monoclinic HgSn3SbP [P2_1/m] was studied in r²SCAN+rVV10, where its elastic constant (C46) equals 0.7 GPa.
monoclinic Ca6LaZn2 [C2/m] was studied in r2SCAN meta-GGA, where its elastic constant (C46) equals -2.4 GPa.
Within r2SCAN meta-GGA, cubic CaCu6O8 [Fm-3m] is found to have an elastic constant (C11) of 193 GPa, an elastic constant (C12) of 114 GPa and an elastic constant (C44) of 49.7 GPa.
Within r2SCAN meta-GGA, cubic Cu6VWSe8 [F-43m] is found to have an elastic constant (C11) of 58.5 GPa, an elastic constant (C12) of 26.2 GPa and an elastic constant (C44) of 19.8 GPa.
Within r²SCAN+rVV10, triclinic SrBi5O9 [P1] is found to have an elastic constant (C45) of 3.2 GPa, an elastic constant (C46) of 0.5 GPa and an elastic constant (C56) of -3.6 GPa.
Within r2SCAN meta-GGA, monoclinic Au2SbP2 [C2/m] is found to have an elastic constant (C44) of 56.6 GPa, an elastic constant (C55) of 30.3 GPa, an elastic constant (C66) of 18.0 GPa, an elastic constant (C15) of -17.0 GPa, an elastic constant (C25) of -2.1 GPa and an elastic constant (C35) of 2.5 GPa.
Within r2SCAN meta-GGA, triclinic La8Cu3O16 [P1] is found to have an elastic constant (C45) of 2.2 GPa, an elastic constant (C46) of 1.8 GPa and an elastic constant (C56) of -1.8 GPa.
Within r²SCAN+rVV10, LaO [I-43m] is found to have an elastic constant (C11) of 95.5 GPa, an elastic constant (C12) of 68.5 GPa and an elastic constant (C44) of 36.4 GPa.
monoclinic Y2Sc3Ru2 [C2/m] was studied in r2SCAN meta-GGA, where its elastic constant (C44) equals 40.7 GPa, its elastic constant (C55) equals 24.5 GPa, its elastic constant (C66) equals 35.3 GPa, its elastic constant (C15) equals 0.6 GPa, its elastic constant (C25) equals -4.9 GPa and its elastic constant (C35) equals 8.2 GPa.
Within r2SCAN meta-GGA, La8Ge5Bi [I-4] is found to have an elastic constant (C16) of 2.8 GPa.
Within r2SCAN meta-GGA, monoclinic Nd(HF)(BF4)2F [P2_1/m] is found to have an elastic constant (C44) of 30.0 GPa, an elastic constant (C55) of 35.5 GPa, an elastic constant (C66) of 19.7 GPa, an elastic constant (C15) of -2.5 GPa, an elastic constant (C25) of 6.3 GPa and an elastic constant (C35) of -2.3 GPa.
trigonal Sr2(CN2)F2 [P-3m1] was studied in r2SCAN meta-GGA, where its elastic constant (C11) equals 98.7 GPa, its elastic constant (C12) equals 42.9 GPa, its elastic constant (C13) equals 50.2 GPa, its elastic constant (C33) equals 126 GPa, its elastic constant (C44) equals 4.2 GPa and its elastic constant (C14) equals -1.8 GPa.